(11-20) CuGePS surface in R3m, 9.3 Å film; r2SCAN+rVV10+SOC; calculated band gap: 0.32 eV
ZrAg2In in Fm-3m, neutral zirconium monovacancy, 32-atom cell; r2SCAN-L; density of states within about 0.4 eV of the Fermi energy: 0.363 states/eV per atom
Cu2SnTe3 in Imm2; LDA; density of states within about 0.2 eV of the Fermi energy: 0.150 states/eV per atom
ordered InP0.4As0.6 in C2, silicon atom occupying a phosphorus lattice site, 1 in 6; BLYP+D3(BJ) (remark: doubtful: it includes the strain energy of another functional's geometry); substitution energy: 1.60 eV
La3PdGa3Ge2 in P-62m, bismuth atom occupying a germanium lattice site, 16.7% Bi; r²SCAN; cell parameter a: 7.409 Å; lattice constant c: 4.433 Å; ⟨dNN⟩ (dopant site, 9-fold coordination): 3.212 Å; change in average atomic volume: 2.745 %
CuC2NH2Br, nanosheet; r2SCAN+D3(BJ)-ATM; E_vac − E_CBM: 3.68 eV
Ca2PtP, (010) film, about 9 Å thick (on the ordered crystal's own axes); HSE (remark: doubtful: this k-mesh is coarse for a metal); WF: 2.98 eV
(100) InGa3Al2P6 surface in C2, 11.7 Å film; HSE; average nearest-neighbor distance: 2.361 Å; vertical distance between the film's topmost and bottommost nuclei: 10.46 Å; shortest interatomic contact: 2.327 Å
Mg4Ag3In in P4/mmm, neutral silver monovacancy (site 2 of 3), 64-atom cell; r²SCAN; mean radial shift ⟨Δr⟩ of the defect's first neighbours (negative if inward): -0.015 Å; maximum change in position of a host atom: 0.054 Å
Ti2InN in P63/mmc, Hf substituting for Ti, 1 in 16; r²SCAN; substitution energy: 0.32 eV
(100) KCdAs surface in P4/nmm, 11.3 Å film; r²SCAN; ionization potential: 3.46 eV
In2Ga4AlSb7 in Imm2, Te substituting for Sb (next to 1 Ga and 3 In), 1 in 14; HSE; calculated maximum bandgap in the neighbourhood of the Fermi energy: 0.568 eV; calculated E_gap (HOMO-LUMO): 0.000 eV